Computed values

tetragonal ordered GaP₀.₆As₀.₄ [I4̄m2, no. 119] was studied in GGA-PBEsol, where its formation energy from the elements equals -0.36 eV/atom.